DFT results

Calculations on Co on Al's site in rhombohedral LaAlO3 (space group R-3c) (net spin 0 μB at charge 0 and 1 μB at charge -1, in a metastable form at charge -1) with r²SCAN (remark: a lower electronic state was found; such values missed their lab check) yield a relaxation energy (charge 0, from the geometry of charge -1) of 1.17 eV, a Huang Rhys factor (charge 0, from the geometry of charge -1) of 22, an effective phonon energy (charge 0, along the 0/-1 configuration coordinate) of 48 meV, a relaxation energy (charge -1, from the geometry of charge 0) of 1.21 eV, a Huang Rhys factor (charge -1, from the geometry of charge 0) of 23 and an effective phonon energy (charge -1, along the 0/-1 configuration coordinate) of 47 meV.

Calculations on an O substitutional in diamond cubic silicon (space group Fd-3m, cubic) (M_tot = 0 μ_B at q = 0, M_tot = 1 μ_B at q = -1) with r²SCAN (remark: it has rearranged away from the named sites; such values missed their lab check) yield a relaxation energy (charge 0, from the geometry of charge -1) of 0.10 eV, a Huang Rhys factor (charge 0, from the geometry of charge -1) of 6.2, an effective phonon energy (charge 0, along the 0/-1 configuration coordinate) of 17 meV, a relaxation energy (charge -1, from the geometry of charge 0) of 0.11 eV, a Huang Rhys factor (charge -1, from the geometry of charge 0) of 6.3 and an effective phonon energy (charge -1, along the 0/-1 configuration coordinate) of 18 meV.